{"compound": "PuTl3", "space_group": "Pm-3m", "method": "PET-OMat-S (machine-learned potential)", "average volume per atom [Å³/atom]": 28}
{"compound": "CsCuF4", "space_group": "P4/mmm, tetragonal", "method": "SCAN", "average volume per atom [Å³/atom]": 15}
{"compound": "PbSnCdSe3", "space_group": "P21/m", "method": "r²SCAN", "average volume per atom [Å³/atom]": 31}
{"compound": "Ca3CoO", "space_group": "Pm-3m, cubic", "method": "GGA-PBEsol", "remark": "doubtful", "θD from elastic constants [K]": 388.1}
{"compound": "Ba2Co3Sb2O2", "space_group": "I4/mmm, tetragonal", "method": "PET-OMat-S (machine-learned potential)", "remark": "doubtful: it relaxed to a cell whose proportions differ from the given one's by over 8%", "elastic stiffness constant C44 [GPa]": 43.73, "Poisson's ratio (Voigt–Reuss–Hill average)": 0.265, "polycrystalline longitudinal sound velocity [km s⁻¹]": 4.202, "transverse wave speed cT in a polycrystalline solid [km s⁻¹]": 2.376, "θD from elastic constants [K]": 289.0}
{"compound": "In3B2As2Sb3", "space_group": "Cm", "method": "PET-OMAD-S (machine-learned potential)", "θD from elastic constants [K]": 247.9}
{"compound": "Ga2STe2", "space_group": "Imm2, orthorhombic", "system": "-0.75% (100) biaxial strain", "method": "GGA-PBEsol", "strain energy [meV/atom]": 0.936, "average in-plane stress (tensile positive) [GPa]": -0.590}
{"compound": "TiPdGe", "space_group": "P-6m2, hexagonal", "method": "OFR2", "remark": "doubtful: it includes the strain energy of another functional's geometry", "formation energy per atom [eV per atom]": -0.6}